Calculated properties

RbCaRhCl6 (P312); r²SCAN+rVV10 shifted to the HSE06 gap; ordinary refractive index at 589 nm 1.79; c-axis refractive index at 589 nm 1.78
Hg₃SiO₂F₆ (P-3m1, no. 164); r²SCAN+rVV10 shifted to the HSE06 gap; ordinary refractive index at 589 nm 1.80; c-axis refractive index at 589 nm 1.63
BaAsS2 (P21/c); r²SCAN+rVV10 shifted to the HSE06 gap; refractive index at 589 nm at 9° to the c axis 2.78; refractive index n for 589 nm light polarised nearly normal to the b–c plane 2.96; nb(589 nm) 2.96
MgGaCrS4 (Imma); r²SCAN shifted to the HSE06 gap; na(589 nm) 2.73; nb(589 nm) 2.80; c-axis refractive index at 589 nm 2.76